DFT-r2SCAN predicts that V_O with 2 added H near the a-HfO₂/a-InGa₃Zn₂O₈ interface (1.0 Å deep in a-HfO₂, measured from interface 1) (remark: one site in one model; includes a wider rearrangement of the stack; a lower structure may be missing; the passivant doesn't stay bonded at the defect; not checked against measurements) has an E_B (bound if positive) relative to 2 separate interstitial H atoms at 3.8 Å in a-HfO₂, for E_F = E_VBM(a-InGa₃Zn₂O₈) of -1.05 eV, an interstitial-H binding energy (positive if bound) relative to 2 separate H_i 3.8 Å into amorphous HfO₂, Fermi energy at the a-InGa₃Zn₂O₈ gap center of -1.05 eV and a binding energy (positive if bound) relative to 2 separate atoms of interstitial H 3.8 Å into the amorphous HfO₂, Fermi level at the CBM of amorphous InGa₃Zn₂O₈ of -1.05 eV.

B2GP-PLYP-D3(BJ)//ωB97X-D3(BJ) predicts that the unimolecular gas-phase decomposition of TaCl₅(AsH₃) to TaCl₅ + AsH₃ (remark: not checked against measurements) has an energy required to break the bond at T = 0 K of 0.67 eV.

r2SCAN-D4//PBE0-D3(BJ) predicts that the gas-phase reaction ZrCp2F2 → ZrCp2F + F (remark: not checked against measurements) has a bond dissociation energy at 298 K (as an enthalpy) of 580.5 kJ/mol.

DFT-r2SCAN predicts that Si at the Σ11 (113)[11̄0] STGB in fcc Al (Al-site substitution, solute areal density 2.52 nm⁻²) has a nearest-neighbor Si-Al distance (shortest) of 2.62 Å and a solute-induced expansion normal to the boundary (relative to the clean boundary) of -0.04 Å.

transition-state theory on RPBE with r2SCAN+rVV10's prefactor gives an W monomer at a step with a close-packed edge row on W(110) (remark: the same calculation in r2SCAN+rVV10 missed its lab check on barriers) a hop frequency per pathway on the terrace at 25 °C of 0.00022 s⁻¹, a hop frequency per pathway on the terrace at 100 °C of 0.33 s⁻¹, a hop frequency per pathway on the terrace at 250 °C of 1400 s⁻¹ and a hop frequency per pathway on the terrace at 400 °C of 150000 s⁻¹.

PBEsol on r2SCAN+rVV10 geometries gives a substrate-free Hf₀.₅Zr₀.₅O₂ film 4 cation layers thick, cut parallel to the (001) plane of the tetragonal P42/nmc crystal (indices based on a 3.6 × 3.6 × 5.2 Å unit cell, alternating Hf/Zr layers, 2 substitution(s) of 2 F for one O per 26 Å² on each side) (remark: not checked against measurements) a polymorph energy of the bulk from which the slab was cut, measured from the monoclinic (P21/c) bulk of 106.7 meV per cation.

r2SCAN with semicore states gives an O atom (bonded to 1 Ga and 3 Zn at 1.91 to 2.27 Å) in reduced-density amorphous InGaZnO₄ (ρ = 5.53 g cm⁻³) (defect-free, melt-quenched sample 8) (remark: such values missed their lab check; a learned potential made the glass; the sign means little, as η is near 1) an oxygen-17 quadrupolar coupling C_Q of 2.80 MHz.

r2SCAN+rVV10 predicts that polar orthorhombic (Pca21) ZrO2 with Lu on 6.25% of the cation sites and Ta on 6.25% of the cation sites (stress-free, one quasi-random Zr28Lu2Ta2O64 cell, lowest unconstrained path found for polarization reversal in 32 formula units) (remark: not checked against measurements; its saddle is one of uniform reversal) has an energy barrier for polarization reversal of 36.8 meV per formula unit.

rev-vdW-DF2//r2SCAN+rVV10 predicts that the etch step *PtF + *F → PtF2(g) (the Pt is an adatom, and takes F from the terrace) on Pt(111) with 3.7 F/nm² on the terrace (1.07 nm^2 surface supercell) (remark: not checked against measurements; its electronic state is in doubt; the open-shell product is less sure; the product is barely a minimum) has an energy change on desorption of the gaseous product of 2.18 eV.

optB88-vdW//rev-vdW-DF2 gives loss of one H atom from adsorbed SiH₂ to the surface, forming SiH* and H*, on Si-terminated CoSi₂(111) (remark: the same calculation in rev-vdW-DF2 missed its lab check) an E_TS − E_IS, with the adsorbed reactant as initial state of 0.92 eV.

harmonic transition-state theory on r2SCAN+rVV10//rev-vdW-DF2 gives the reaction Ru(EtCp)(dmpd)* + O* → Ru(cyclo[C(CHCH3)CHCHCHCH])(dmpd)* + OH* on Ru(10-11) (dmpd: 2,4-dimethylpentadienyl) (remark: the same calculation in rev-vdW-DF2 missed its lab check on barriers) a log10 of the site-normalized forward rate constant in s⁻¹ at unit coverages, 200 °C of -3.3, a log10 of the site-normalized forward rate constant in s⁻¹ at unit coverages, 300 °C of -0.3 and a log10 of the site-normalized forward rate constant in s⁻¹ at unit coverages, 400 °C of 1.7.

HSE06 (relaxed in HSE06) gives an interstitial O2 molecule in amorphous In-Ga-Zn oxide (In:Ga:Zn = 1:1:2) (at a site beside a void where it rests at charge 0 as a triplet O2 molecule, with O bonded to no metal, and O bonded to Zn at 2.36 Å, Zn at 2.44 Å) (remark: a learned potential made the glass; not checked against measurements, and a related check on crystals missed; one site in one model) an effective U of the defect of -0.09 eV.